DFT-r2SCAN run on calcium ruthenium copper silicide CaRuCuSi2 (space group I-4m2), (100) face, 11.9 Å film finished: avg. NN distance rNN = 2.480 Å, vertical distance between the film's topmost and bottommost nuclei = 10.39 Å, minimum interatomic distance = 2.295 Å
DFT-HSE06 run on TiAg, (101) film, about 14 Å thick, with Cu for the outermost Ag finished: work function φ = 4.2 eV